At the HSE06 on r2SCAN geometries level, a Ga atom (bonded to 4 O; 3.75 Å from the defect) at an O vacancy (charge 0; the missing O was bonded to 3 Ga; nearest metals Ga at 1.5 Å, Ga at 2.0 Å, Ga at 2.1 Å, In at 3.5 Å and Ga at 3.7 Å) in In-Ga-O in the amorphous phase (In:Ga at. ratio 1:5) (remark: such values missed their lab check; a learned potential made the glass) shows a gallium-71 quadrupolar coupling C_Q of 25.9 MHz.

At the LAK on r2SCAN geometries level, a Ga atom (bonded to 5 O; 3.41 Å from the defect) at an O vacancy (charge 0; the missing O was bonded to 1 In and 2 Ga; nearest metals Ga at 1.8 Å, In at 1.8 Å, Ga at 2.6 Å, Ga at 3.3 Å and Ga at 3.3 Å) in amorphous In-Ga-Zn-O (In:Ga:Zn = 1:4:1) (remark: such values missed their lab check; a learned potential made the glass; the sign means little, as η is near 1) shows a gallium-71 quadrupolar coupling C_Q of 18.0 MHz.